Calculated properties

Task: estimate the r2SCAN+rVV10 result for trigonal Zr2PI2 [P-3m1, trigonal].
Answer: E_f -1.3 eV per atom

Q: What does r2SCAN+rVV10 give for monoclinic Na2USn2S6 [C2/m, monoclinic]?
A: The E_f is -1.1 eV per atom.

Task: estimate the r²SCAN result for monoclinic CsRb(ClO3)2 [C2/c, monoclinic].
Answer: E_f -0.8 eV per atom

Task: estimate the r²SCAN result for Tl2Cu3(SeO3)6 [P-1].
Answer: E_f -0.8 eV per atom

Task: estimate the r²SCAN result for PrMo6S8 [R-3].
Answer: E_f -1.1 eV per atom

Q: What does r²SCAN give for cubic Rb4PbNp3O12 [Im-3m, cubic]?
A: The E_f is -2.7 eV per atom.

Task: estimate the r²SCAN result for tetragonal RhAl8 [I4/mmm, tetragonal].
Answer: E_f -0.2 eV per atom

Q: What does r²SCAN give for tetragonal NiPdZnAl [P4mm, tetragonal]?
A: The E_f is -0.6 eV per atom.